{"formula": "interstitial H near the interface of SiO2 on the polar faces of 4H-SiC", "case": "7.0 Å into the 4H-SiC from interface 2, the C face, (000-1), of 4H-SiC against SiO2, bonded to 1 C + 1 Si at charge +1, bonded to 4 Si at charge -1", "xc": "HSE06", "remark": "one site in one model; a metastable level; this method missed its lab check", "E_vert(0 → -1) − E_V in 4H-SiC [eV]": 1.69, "energy gained by relaxing the defect in charge state -1 from the geometry of charge state 0 [eV]": 0.59, "E_vert(-1 → 0) − E_V in 4H-SiC [eV]": 0.55, "energy gained by relaxing the defect in charge state 0 from the geometry of charge state -1 [eV]": 0.55, "mass-weighted distortion ΔQ (0/-1) [amu^½ Å]": 1.0}